When the (110) surface of InGaAsSb (space group P4mm) (13.4 Å film) is calculated with r2SCAN, the surface energy is 0.2 J/m2.